Simulation summary

| compound | theory | result |
|---|---|---|
| hexagonal GaN(10-10) grown on orthorhombic ScAlN2(010) [wurtzite (10-10)] | r2SCAN+rVV10 with HSE06 band edges | VBO (GaN − ScAlN2) 0.444 eV; CBO (GaN − ScAlN2) -0.566 eV |
| P4/nmm LaCuOS(001) on F-43m CdSe(100) | r2SCAN+rVV10 | interface separation energy 0.971 J m⁻²; closest atomic contact across the interface 2.43 Å; interface dipole -0.262 eV |